DFT results

## cubic SrZrO3
r2SCAN+rVV10 results
remark: doubtful: it includes the strain energy of another functional's geometry
ΔE relative to Pnma: 51.34 meV atom⁻¹

## GeS (F-43m)
DFT (PBEsol) results
remark: doubtful: it includes the strain energy of another functional's geometry
ΔE relative to Pnma: 381.1 meV atom⁻¹

## rutile TiO2
DFT (PBEsol) results
ΔE relative to Pnma: -34.75 meV atom⁻¹

## cinnabar-type HgO
DFT-LDA results
remark: doubtful: it includes the strain energy of another functional's geometry
ΔE relative to Pnma: 2.86 meV atom⁻¹

## PtSi (Pm-3m)
LDA (VWN) results
remark: doubtful: it includes the strain energy of another functional's geometry
ΔE relative to Pnma: 467.5 meV atom⁻¹

## SnSe (#186)
MACE-MPA-0 (machine-learned potential) results
remark: doubtful: it includes the strain energy of another functional's geometry
ΔE relative to Pnma: 134.0 meV atom⁻¹

## BaSi2 (#191)
PBE+D3(BJ) results
remark: doubtful: it includes the strain energy of another functional's geometry
ΔE relative to Pnma: 10.24 meV atom⁻¹

## NiGe (#194)
RPBE results
remark: doubtful: it includes the strain energy of another functional's geometry
ΔE relative to Pnma: 30.64 meV atom⁻¹

## cubic CsPbBr3 (#221)
WC results
remark: doubtful: it includes the strain energy of another functional's geometry
ΔE relative to Pnma: 28.06 meV atom⁻¹

## ZrSi (#216)
DFT (PBE) results
remark: doubtful: it includes the strain energy of another functional's geometry
ΔE relative to Pnma: 1355 meV atom⁻¹

## IrSi (#216)
r2SCAN meta-GGA results
remark: doubtful: it includes the strain energy of another functional's geometry
ΔE relative to Pnma: 516.9 meV atom⁻¹

## GeSe (#216)
SCAN results
remark: doubtful: it includes the strain energy of another functional's geometry
ΔE relative to Pnma: 284.9 meV atom⁻¹

## rhombohedral In2O3
DFT (PBE) results
ΔE relative to Pnma: -196.8 meV atom⁻¹

## high-temperature tetragonal NbPO5, initial space group P4/nmm
DFT-LDA results
remark: doubtful: it includes the strain energy of another functional's geometry
ΔE relative to Pnma: -2.13 meV atom⁻¹

## GeF2 (P42/mnm)
DFT-LDA results
remark: doubtful: it includes the strain energy of another functional's geometry
ΔE relative to Pnma: 122.7 meV atom⁻¹

## BaH2 (#225)
PBE+D3 results
remark: doubtful: it includes the strain energy of another functional's geometry
ΔE relative to Pnma: 40.40 meV atom⁻¹